With DFT-PBEsol, we obtain for B2 Rh3 (Imma) a ρ of 9.779 g cm⁻³, a nearest-neighbor distance averaged over all atoms of 2.080 Å, a unit-cell parameter a of 2.806 Å, a b of 5.612 Å, a c lattice constant of 14.25 Å and a Rh-site bond distance averaged over the first neighbor shell of 2.150 Å.

With DFT (r2SCAN), we obtain for In7 Pd3 (Im-3m) (-1.2% [001] uniaxial strain) a ρ of 8.701 g cm⁻³, a nearest-neighbor distance averaged over all atoms of 2.783 Å, a shortest Pd–neighbor distance in the first coordination shell of 2.762 Å, a longest Pd–neighbour distance in the first coordination sphere of 2.903 Å and a strain averaged over the two transverse directions of 0.357 %.

With DFT (r2SCAN), we obtain for N4 Ru1 Ti2 V1 (P-6m2) a ρ of 6.662 g cm⁻³, a nearest-neighbor distance averaged over all atoms of 2.076 Å, a unit-cell parameter a of 2.852 Å, a c lattice constant of 10.75 Å and an average distance from the V site to its 6 nearest neighbors of 2.081 Å.

Calculations on Hf4MoGa (P4/mcc) with DFT (r2SCAN) yield a ρ of 12.21 g cm⁻³, a nearest-neighbor distance averaged over all atoms of 2.784 Å, a unit-cell parameter a of 6.718 Å, a c lattice constant of 5.303 Å and an average distance from the Mo site to its 10 nearest neighbors of 2.811 Å.

Calculations on hcp Mn (P63/mmc) (at 10 GPa, started as hcp) with DFT-PBEsol yield a ρ of 9.117 g cm⁻³, a nearest-neighbor distance averaged over all atoms of 2.410 Å and a shortest interatomic distance involving Mn of 2.410 Å. In the lab, Mn (α, body-centered cubic, I-43m) at ambient pressure shows a density of 7.44 g/cm³.

With DFT (r2SCAN), we obtain for Cu3 Mo1 Te4 (P-43m) a ρ of 6.465 g cm⁻³, a nearest-neighbor distance averaged over all atoms of 2.582 Å, a unit-cell parameter a of 5.893 Å and an average distance from the Te site to its 4 nearest neighbors of 2.587 Å.

Calculations on Ge6 Ni7 Zr4 (Im-3m) with DFT (r2SCAN) yield a ρ of 8.177 g cm⁻³, a nearest-neighbor distance averaged over all atoms of 2.529 Å, a unit-cell parameter a of 7.895 Å and a Ni-site bond distance averaged over the first neighbor shell of 2.456 Å.

Calculations on Mg2 O7 Ta2 (Fd-3m) with DFT (r2SCAN) yield a ρ of 6.557 g cm⁻³, a nearest-neighbor distance averaged over all atoms of 2.025 Å, a unit-cell parameter a of 10.19 Å and an average distance from the Mg site to its 2 nearest neighbors of 2.207 Å.